| Compound | Space group | System | Method | Remark | Result |
|---|---|---|---|---|---|
| (110)-oriented CTa surface | No. 225 | 15.8 Å thick slab, stepped cleavage, 4.46 × 6.31 Å surface cell, Ta atom 1.61 Å below the topmost atom | r²SCAN | may depend on the slab's thickness; r2SCAN probably overstates the clean faces' magnetism | Bader charge 1.78 e; shortest Ta-C distance 2.122 Å |
| (210)-oriented MgO surface | No. 225 | 15.9 Å slab, cut between atomic planes 0.94 Å apart, with Mg and O outermost on both sides, reconstructed in a cell of 4.20 × 9.38 Å, for the Mg atom 0.95 Å below the outermost atom | r²SCAN | - | Bader charge 1.67 e; shortest Mg-O distance 2.02 Å |
| (100)-oriented Al$_{2}$Pt surface | No. 225 | fluorite-type structure, 17.7 Å slab, with a stepped cut in a cell of 4.17 × 8.34 Å, on one of the slab's two faces, for the Al atom 0.70 Å below the outermost atom | r²SCAN | - | Bader charge 1.36 e; shortest Al-Pt distance 2.789 Å |
| (001)-oriented HfO$_{2}$ surface | No. 14 | baddeleyite structure, axes a < b < c, β = 100°, 15.6 Å slab, cut between atomic planes 0.21 Å apart, with O outermost on both sides, reconstructed in a cell of 5.11 × 10.36 Å, on one of the slab's two faces, for the Hf atom 0.91 Å below the outermost atom | r²SCAN | - | Bader charge 2.58 e; shortest Hf-O distance 1.93 Å |
| (110)-oriented CaF$_{2}$ surface | No. 225 | fluorite-type structure, 15.4 Å slab, with a stepped cut in a cell of 3.84 × 10.87 Å, for the Ca atom 1.93 Å below the outermost atom | r²SCAN | - | Bader charge 1.69 e; shortest Ca-F distance 2.294 Å |
| (100)-oriented AlIr surface | No. 221 | 17.9 Å thick slab, stepped cut, 4.23 × 4.23 Å surface cell, topmost Al atom | r²SCAN | - | Bader charge 1.65 e; shortest Al-Ir distance 2.477 Å |
| (111)-oriented AlRh surface | No. 221 | 15.5 Å thick slab, stepped cleavage, 4.21 × 7.29 Å surface cell, Rh atom 1.55 Å below the topmost atom | r²SCAN | - | Bader charge -1.93 e; shortest Rh-Al distance 2.49 Å |
| (311)-oriented CTi surface | No. 225 | 15.7 Å slab, cut between atomic planes 0.65 Å apart, with C outermost on one side and Ti on the other, reconstructed in a cell of 5.30 × 6.12 Å at 107°, on the side cut with Ti outermost, for the C atom 1.72 Å below the outermost atom | r²SCAN | may depend on the slab's thickness; r2SCAN probably overstates the clean faces' magnetism | Bader charge -1.90 e; shortest C-Ti distance 2.01 Å; atomic magnetic moment 0.02 μB |